First-principles data

hydroxyl-covered hexagonal La2O3(0001) bearing 10.0 OH groups per square nanometer, F atom (bonded to La of the surface; accepting 3 H bonds from O) of reacted XeF2 (split into Xe (with no bond to the surface) and 2 × F (on La)), coverage 0.83 per nm² / r2SCAN on r2SCAN+rVV10 geometries (remark: one of several forms of this termination; the surface is metastable, as it has a lower form; other products may be lower) / ground-state QTAIM charge of F -0.82 e
MoP (No. 187), one F atom captured by the Mo monovacancy, F next to 2 Mo and 4 P / r2SCAN / partial charge on fluorine from Bader analysis -0.74 e / QTAIM atomic basin volume of F 9.1 Å^3
excess fluorine atom in a-W4N, in one cell, at the highest saddle of the easiest endless path, with nearby atoms W 2.03, W 2.11, W 2.12, W 2.58 Å away / r2SCAN (remark: a learned potential made the glass) / F net atomic charge (Bader partitioning) -0.82 e / approximate partial molar volume of fluorine (per atom) 10.8 Å^3 / largest displacement of any host atom (here W) 0.38 Å
CaF2 (Fm-3m), O on F's site next to interstitial F, charge 0, atom: F with 1 O at 1.48 Å and 3 Ca at 2.46 to 2.47 Å, part of the defect / r2SCAN (remark: the ground state's spin is unsure) / F Bader charge q (ground state) -0.32 e / defect-induced change in the Bader charge on fluorine 0.53 e